Relaxed structures from a DFT study of acac adsorbed on Rh(100)

They can include metastable forms and reference structures, such as a clean host or a free molecule. Learned potentials proposed many of the starting structures, and made any amorphous part.

A slab (C5H7O2Rh80), relaxed in rev-vdW-DF2 with the first 48 atoms held:
94
Lattice="10.7803 0 0 0 10.7803 0 0 0 25" pbc="T T F"
Rh 0 0 6
Rh 2.695 0 6
Rh 5.39 0 6
Rh 8.085 0 6
Rh 0 2.695 6
Rh 2.695 2.695 6
Rh 5.39 2.695 6
Rh 8.085 2.695 6
Rh 0 5.39 6
Rh 2.695 5.39 6
Rh 5.39 5.39 6
Rh 8.085 5.39 6
Rh 0 8.085 6
Rh 2.695 8.085 6
Rh 5.39 8.085 6
Rh 8.085 8.085 6
Rh 1.347 1.347 7.906
Rh 4.043 1.347 7.906
Rh 6.738 1.347 7.906
Rh 9.433 1.347 7.906
Rh 1.347 4.043 7.906
Rh 4.043 4.043 7.906
Rh 6.738 4.043 7.906
Rh 9.433 4.043 7.906
Rh 1.347 6.738 7.906
Rh 4.043 6.738 7.906
Rh 6.738 6.738 7.906
Rh 9.433 6.738 7.906
Rh 1.347 9.433 7.906
Rh 4.043 9.433 7.906
Rh 6.738 9.433 7.906
Rh 9.433 9.433 7.906
Rh 0 0 9.811
Rh 2.695 0 9.811
Rh 5.39 0 9.811
Rh 8.085 0 9.811
Rh 0 2.695 9.811
Rh 2.695 2.695 9.811
Rh 5.39 2.695 9.811
Rh 8.085 2.695 9.811
Rh 0 5.39 9.811
Rh 2.695 5.39 9.811
Rh 5.39 5.39 9.811
Rh 8.085 5.39 9.811
Rh 0 8.085 9.811
Rh 2.695 8.085 9.811
Rh 5.39 8.085 9.811
Rh 8.085 8.085 9.811
Rh 1.348 1.352 11.728
Rh 4.071 1.362 11.739
Rh 6.753 1.351 11.74
Rh 1.355 4.045 11.724
Rh 4.05 4.045 11.717
Rh 9.431 4.039 11.747
Rh 1.323 6.723 11.745
Rh 4.037 6.743 11.715
Rh 6.731 6.744 11.717
Rh 9.419 6.717 11.747
Rh 1.348 9.429 11.721
Rh 4.039 9.441 11.716
Rh 6.74 9.437 11.721
Rh 9.433 9.431 11.724
Rh 9.425 1.367 11.753
Rh 6.743 4.039 11.752
Rh 2.722 2.692 13.536
Rh 2.699 5.397 13.537
Rh 5.361 5.43 13.541
Rh 5.384 8.102 13.542
Rh 8.074 8.099 13.549
Rh 0.01 10.756 13.545
Rh 5.392 10.768 13.549
Rh 0.081 2.618 13.59
Rh 5.336 2.695 13.616
Rh 0.004 5.429 13.626
Rh 8.058 5.442 13.647
Rh 2.698 8.086 13.551
Rh 10.778 8.094 13.552
Rh 2.701 10.775 13.55
Rh 8.087 10.763 13.555
Rh 8.22 2.665 13.761
O 6.637 3.129 15.198
O 10.53 3.958 15.154
C 9.249 3.564 15.474
C 6.916 4.386 15.594
C 8.305 4.72 15.618
H 4.873 5.019 15.998
H 8.641 5.566 16.236
H 9.946 1.719 16.373
C 5.886 5.086 16.433
C 9.253 2.54 16.601
H 6.148 6.14 16.587
H 8.25 2.125 16.767
H 5.849 4.577 17.415
H 9.591 3.041 17.527

A slab (C5H7O2Rh80), relaxed in rev-vdW-DF2 with the first 48 atoms held:
94
Lattice="10.7803 0 0 0 10.7803 0 0 0 25" pbc="T T F"
Rh 0 0 6
Rh 2.695 0 6
Rh 5.39 0 6
Rh 8.085 0 6
Rh 0 2.695 6
Rh 2.695 2.695 6
Rh 5.39 2.695 6
Rh 8.085 2.695 6
Rh 0 5.39 6
Rh 2.695 5.39 6
Rh 5.39 5.39 6
Rh 8.085 5.39 6
Rh 0 8.085 6
Rh 2.695 8.085 6
Rh 5.39 8.085 6
Rh 8.085 8.085 6
Rh 1.347 1.347 7.906
Rh 4.043 1.347 7.906
Rh 6.738 1.347 7.906
Rh 9.433 1.347 7.906
Rh 1.347 4.043 7.906
Rh 4.043 4.043 7.906
Rh 6.738 4.043 7.906
Rh 9.433 4.043 7.906
Rh 1.347 6.738 7.906
Rh 4.043 6.738 7.906
Rh 6.738 6.738 7.906
Rh 9.433 6.738 7.906
Rh 1.347 9.433 7.906
Rh 4.043 9.433 7.906
Rh 6.738 9.433 7.906
Rh 9.433 9.433 7.906
Rh 0 0 9.811
Rh 2.695 0 9.811
Rh 5.39 0 9.811
Rh 8.085 0 9.811
Rh 0 2.695 9.811
Rh 2.695 2.695 9.811
Rh 5.39 2.695 9.811
Rh 8.085 2.695 9.811
Rh 0 5.39 9.811
Rh 2.695 5.39 9.811
Rh 5.39 5.39 9.811
Rh 8.085 5.39 9.811
Rh 0 8.085 9.811
Rh 2.695 8.085 9.811
Rh 5.39 8.085 9.811
Rh 8.085 8.085 9.811
Rh 1.345 1.344 11.721
Rh 4.025 1.33 11.747
Rh 6.754 1.331 11.746
Rh 9.434 1.345 11.72
Rh 1.35 4.046 11.718
Rh 4.046 4.038 11.72
Rh 6.734 4.039 11.72
Rh 9.43 4.046 11.718
Rh 1.342 6.75 11.742
Rh 4.028 6.746 11.738
Rh 6.753 6.747 11.739
Rh 9.438 6.751 11.743
Rh 1.353 9.434 11.738
Rh 4.045 9.435 11.732
Rh 6.735 9.436 11.732
Rh 9.427 9.434 11.738
Rh 5.39 0.005 13.546
Rh 0 2.723 13.544
Rh 0 5.365 13.548
Rh 2.696 5.361 13.548
Rh 8.085 5.361 13.549
Rh 5.39 8.078 13.535
Rh 2.696 0.058 13.62
Rh 8.082 0.062 13.618
Rh 10.779 0.1 13.576
Rh 2.695 2.71 13.55
Rh 5.39 2.7 13.554
Rh 8.085 2.711 13.55
Rh 5.39 5.383 13.553
Rh 2.735 8.013 13.616
Rh 8.046 8.014 13.619
Rh 0.002 8.025 13.661
O 2.391 9.408 15.228
O 8.373 9.419 15.228
C 10.772 9.357 15.322
H 10.777 10.516 15.399
C 1.287 8.732 15.571
C 9.473 8.742 15.578
H 0.987 6.744 16.432
H 9.741 6.75 16.439
H 2.62 7.423 16.595
H 8.128 7.47 16.632
C 1.55 7.666 16.613
C 9.205 7.686 16.629
H 1.289 8.049 17.614
H 9.496 8.065 17.623

A slab (C5H7O2Rh80), relaxed in rev-vdW-DF2 with the first 48 atoms held:
94
Lattice="10.7803 0 0 0 10.7803 0 0 0 25" pbc="T T F"
Rh 0 0 6
Rh 2.695 0 6
Rh 5.39 0 6
Rh 8.085 0 6
Rh 0 2.695 6
Rh 2.695 2.695 6
Rh 5.39 2.695 6
Rh 8.085 2.695 6
Rh 0 5.39 6
Rh 2.695 5.39 6
Rh 5.39 5.39 6
Rh 8.085 5.39 6
Rh 0 8.085 6
Rh 2.695 8.085 6
Rh 5.39 8.085 6
Rh 8.085 8.085 6
Rh 1.347 1.347 7.906
Rh 4.043 1.347 7.906
Rh 6.738 1.347 7.906
Rh 9.433 1.347 7.906
Rh 1.347 4.043 7.906
Rh 4.043 4.043 7.906
Rh 6.738 4.043 7.906
Rh 9.433 4.043 7.906
Rh 1.347 6.738 7.906
Rh 4.043 6.738 7.906
Rh 6.738 6.738 7.906
Rh 9.433 6.738 7.906
Rh 1.347 9.433 7.906
Rh 4.043 9.433 7.906
Rh 6.738 9.433 7.906
Rh 9.433 9.433 7.906
Rh 0 0 9.811
Rh 2.695 0 9.811
Rh 5.39 0 9.811
Rh 8.085 0 9.811
Rh 0 2.695 9.811
Rh 2.695 2.695 9.811
Rh 5.39 2.695 9.811
Rh 8.085 2.695 9.811
Rh 0 5.39 9.811
Rh 2.695 5.39 9.811
Rh 5.39 5.39 9.811
Rh 8.085 5.39 9.811
Rh 0 8.085 9.811
Rh 2.695 8.085 9.811
Rh 5.39 8.085 9.811
Rh 8.085 8.085 9.811
Rh 1.355 1.338 11.736
Rh 4.036 1.341 11.738
Rh 6.732 1.346 11.721
Rh 9.431 1.346 11.726
Rh 4.032 4.026 11.74
Rh 6.726 4.044 11.723
Rh 1.353 4.052 11.724
Rh 9.417 4.054 11.719
Rh 4.037 6.735 11.725
Rh 6.742 6.741 11.721
Rh 1.348 9.422 11.734
Rh 4.033 9.445 11.741
Rh 6.742 9.43 11.721
Rh 1.33 6.721 11.756
Rh 9.447 6.732 11.755
Rh 9.458 9.454 11.758
Rh 8.06 2.696 13.542
Rh 10.747 2.724 13.532
Rh 2.703 8.071 13.548
Rh 5.418 10.776 13.549
Rh 8.077 0.005 13.553
Rh 10.746 0.017 13.627
Rh 2.704 2.705 13.648
Rh 5.398 2.692 13.554
Rh 2.718 5.4 13.551
Rh 5.392 5.389 13.551
Rh 8.055 5.396 13.551
Rh 5.393 8.078 13.553
Rh 8.079 8.092 13.556
Rh 10.778 8.101 13.566
Rh 2.755 10.743 13.607
Rh 10.768 5.405 13.654
O 1.428 0.393 15.252
C 1.622 2.832 15.532
C 0.194 3.287 15.545
O 0.046 4.621 15.522
C 2.113 1.482 15.629
H 2.273 3.58 16.014
H 8.96 2.833 16.174
H 3.793 0.283 16.28
H 10.114 1.478 16.398
C 9.994 2.568 16.449
C 3.26 1.199 16.572
H 3.971 2.035 16.6
H 10.165 2.903 17.488
H 2.849 1.051 17.587

A slab (C5H7O2Rh80), relaxed in rev-vdW-DF2 with the first 48 atoms held:
94
Lattice="10.7803 0 0 0 10.7803 0 0 0 25" pbc="T T F"
Rh 0 0 6
Rh 2.695 0 6
Rh 5.39 0 6
Rh 8.085 0 6
Rh 0 2.695 6
Rh 2.695 2.695 6
Rh 5.39 2.695 6
Rh 8.085 2.695 6
Rh 0 5.39 6
Rh 2.695 5.39 6
Rh 5.39 5.39 6
Rh 8.085 5.39 6
Rh 0 8.085 6
Rh 2.695 8.085 6
Rh 5.39 8.085 6
Rh 8.085 8.085 6
Rh 1.347 1.347 7.906
Rh 4.043 1.347 7.906
Rh 6.738 1.347 7.906
Rh 9.433 1.347 7.906
Rh 1.347 4.043 7.906
Rh 4.043 4.043 7.906
Rh 6.738 4.043 7.906
Rh 9.433 4.043 7.906
Rh 1.347 6.738 7.906
Rh 4.043 6.738 7.906
Rh 6.738 6.738 7.906
Rh 9.433 6.738 7.906
Rh 1.347 9.433 7.906
Rh 4.043 9.433 7.906
Rh 6.738 9.433 7.906
Rh 9.433 9.433 7.906
Rh 0 0 9.811
Rh 2.695 0 9.811
Rh 5.39 0 9.811
Rh 8.085 0 9.811
Rh 0 2.695 9.811
Rh 2.695 2.695 9.811
Rh 5.39 2.695 9.811
Rh 8.085 2.695 9.811
Rh 0 5.39 9.811
Rh 2.695 5.39 9.811
Rh 5.39 5.39 9.811
Rh 8.085 5.39 9.811
Rh 0 8.085 9.811
Rh 2.695 8.085 9.811
Rh 5.39 8.085 9.811
Rh 8.085 8.085 9.811
Rh 4.045 1.35 11.726
Rh 1.336 1.364 11.719
Rh 4.044 4.048 11.721
Rh 6.74 4.038 11.721
Rh 9.429 4.038 11.721
Rh 1.346 4.055 11.722
Rh 1.365 6.749 11.74
Rh 4.049 6.744 11.738
Rh 6.725 6.747 11.741
Rh 9.435 6.744 11.725
Rh 1.338 9.427 11.724
Rh 4.052 9.426 11.736
Rh 6.748 9.432 11.734
Rh 6.717 1.322 11.758
Rh 9.438 1.333 11.755
Rh 9.449 9.451 11.756
Rh 2.665 0.034 13.531
Rh 2.694 2.721 13.541
Rh 5.394 5.362 13.549
Rh 8.1 8.078 13.548
Rh 5.373 0.034 13.627
Rh 8.069 0.002 13.565
Rh 5.386 2.704 13.553
Rh 8.078 2.701 13.556
Rh 10.774 2.725 13.551
Rh 0.001 5.388 13.55
Rh 2.698 5.382 13.554
Rh 8.092 5.387 13.553
Rh 5.427 8.025 13.607
Rh 2.685 8.078 13.65
Rh 10.77 8.062 13.551
Rh 10.765 0.013 13.654
O 4.993 9.35 15.253
C 2.553 9.164 15.533
C 2.102 10.592 15.543
O 0.768 10.744 15.522
C 3.901 8.668 15.629
H 1.802 8.515 16.012
H 2.555 1.828 16.169
H 5.091 6.981 16.281
H 3.913 0.675 16.389
C 2.823 0.794 16.444
H 3.339 6.819 16.611
C 4.182 7.523 16.575
H 2.491 0.625 17.485
H 4.336 7.939 17.586

A slab (C5H7O2Rh80), relaxed in rev-vdW-DF2 with the first 48 atoms held:
94
Lattice="10.7803 0 0 0 10.7803 0 0 0 25" pbc="T T F"
Rh 0 0 6
Rh 2.695 0 6
Rh 5.39 0 6
Rh 8.085 0 6
Rh 0 2.695 6
Rh 2.695 2.695 6
Rh 5.39 2.695 6
Rh 8.085 2.695 6
Rh 0 5.39 6
Rh 2.695 5.39 6
Rh 5.39 5.39 6
Rh 8.085 5.39 6
Rh 0 8.085 6
Rh 2.695 8.085 6
Rh 5.39 8.085 6
Rh 8.085 8.085 6
Rh 1.347 1.347 7.906
Rh 4.043 1.347 7.906
Rh 6.738 1.347 7.906
Rh 9.433 1.347 7.906
Rh 1.347 4.043 7.906
Rh 4.043 4.043 7.906
Rh 6.738 4.043 7.906
Rh 9.433 4.043 7.906
Rh 1.347 6.738 7.906
Rh 4.043 6.738 7.906
Rh 6.738 6.738 7.906
Rh 9.433 6.738 7.906
Rh 1.347 9.433 7.906
Rh 4.043 9.433 7.906
Rh 6.738 9.433 7.906
Rh 9.433 9.433 7.906
Rh 0 0 9.811
Rh 2.695 0 9.811
Rh 5.39 0 9.811
Rh 8.085 0 9.811
Rh 0 2.695 9.811
Rh 2.695 2.695 9.811
Rh 5.39 2.695 9.811
Rh 8.085 2.695 9.811
Rh 0 5.39 9.811
Rh 2.695 5.39 9.811
Rh 5.39 5.39 9.811
Rh 8.085 5.39 9.811
Rh 0 8.085 9.811
Rh 2.695 8.085 9.811
Rh 5.39 8.085 9.811
Rh 8.085 8.085 9.811
Rh 1.347 1.343 11.738
Rh 4.034 1.331 11.744
Rh 9.441 1.335 11.74
Rh 6.74 1.351 11.723
Rh 1.347 4.043 11.722
Rh 4.049 4.043 11.716
Rh 6.742 4.043 11.72
Rh 9.432 4.043 11.725
Rh 1.347 6.742 11.738
Rh 6.74 6.735 11.723
Rh 9.441 6.75 11.74
Rh 4.034 6.754 11.744
Rh 1.34 9.433 11.743
Rh 6.729 9.433 11.72
Rh 9.423 9.433 11.728
Rh 4.017 9.433 11.767
Rh 8.07 0.002 13.546
Rh 2.707 2.718 13.544
Rh 5.399 2.699 13.549
Rh 10.777 2.713 13.548
Rh 2.707 5.367 13.544
Rh 5.399 5.386 13.549
Rh 10.777 5.373 13.548
Rh 8.07 8.083 13.546
Rh 2.721 0.032 13.634
Rh 5.418 0.004 13.553
Rh 10.766 0.029 13.644
Rh 8.087 2.696 13.552
Rh 8.087 5.39 13.552
Rh 2.721 8.054 13.634
Rh 5.418 8.082 13.553
Rh 10.766 8.056 13.644
O 2.117 0.047 15.549
O 2.117 8.039 15.549
C 0.115 9.433 15.542
C 0.8 8.132 15.651
C 0.799 10.734 15.651
H 9.888 9.432 15.966
H 0.467 2.015 16.177
H 0.468 6.07 16.177
H 9.844 0.949 16.515
C 0.16 1.013 16.523
C 0.161 7.072 16.523
H 9.846 7.135 16.515
H 0.525 0.891 17.558
H 0.526 7.194 17.558
